Calculated properties

PW91 predicts that the (110) surface of L10-ordered MnGa (film thickness 9.4 Å) (remark: doubtful: it includes the strain energy of another functional's geometry) has a surface energy of 1.3 J/m².

PET-MAD-S 1.6 (machine-learned potential) predicts that the (100) surface of BaSrF4 [Pmn21] (film thickness 6.0 Å) has a surface energy of 0.6 J/m².

PBE gives the (010) surface of Ni2GeSi [P21/m] (film thickness 5.1 Å) a surface energy of 1.5 J/m².

optB88-vdW predicts that the (001) surface of CoNiGeSi [P21/m] (5.9 Å film) (remark: doubtful: it includes the strain energy of another functional's geometry) has a surface energy of 1.8 J/m².

PET-MAD-S 1.6 (machine-learned potential) gives the (11-20) surface of InAlN2 [P3m1] (film thickness 8.3 Å) a surface energy of 1.5 J/m².

LDA predicts that the (010) surface of antimony(III) telluride (Sb2Te3) [Immm] (film thickness 6.2 Å) (remark: doubtful: it includes the strain energy of another functional's geometry) has a surface energy of 0.4 J/m².

PBE gives the (100) surface of PdNiGe2 [Pmn21] (film thickness 5.3 Å) (remark: doubtful: it includes the strain energy of another functional's geometry) a surface energy of 1.2 J/m².

PBE gives the (001) surface of BaNi2As2 [C2/m] (film thickness 11.9 Å) a surface energy of 0.6 J/m².

PBE predicts that the (110) surface of IrSn4 [Ccce] (5.6 Å film) has a surface energy of 0.5 J/m².

PBE predicts that the (010) surface of Ti2NbN3 [Immm] (film thickness 8.6 Å) has a surface energy of 1.3 J/m².

PBE predicts that the (010) surface of WMo [Imma] (film thickness 6.7 Å) (remark: doubtful: it includes the strain energy of another functional's geometry) has a surface energy of 3.2 J/m².

MACE-MPA-0 (machine-learned potential) gives the (100) surface of IrNiGe2 [Pmn21] (film thickness 5.4 Å) a surface energy of 1.4 J/m².